DFT results

crystal; symmetry; functional; remark; theoretical smallest direct gap [eV]
BAl3Sb2As2; Cmm2; r2SCAN; doubtful: the gap is so narrow that the bands may be crossed or inverted; 0.461